compound & space group & method & result \\
\hline
LaNi2Pt & R-3m & r²SCAN & net magnetic moment μ 0.00 Bohr magnetons per atom \\
tetragonal Sc$_{2}$TiInN & P4/mmm, tetragonal & r²SCAN & elastic stiffness C11 226 GPa; elastic stiffness C12 44.7 GPa; elastic stiffness C13 76.4 GPa; elastic stiffness C33 260 GPa; elastic stiffness C44 87.0 GPa; elastic stiffness C66 80.2 GPa \\
tetragonal Mg$_{2}$NbPd$_{9}$ & P4/mmm, tetragonal & r²SCAN & R(450 nm) 56 %; R(550 nm) 66 %; R(633 nm) 65 %; R(650 nm) 65 % \\
orthorhombic NiMn$_{3}$Cl$_{8}$ & C222, orthorhombic & r2SCAN+U & hole effective mass along the c axis 1.9 m_0; hole effective mass along the a axis 5.8 m_0; m$_{h}$* along b 22 m_0 \\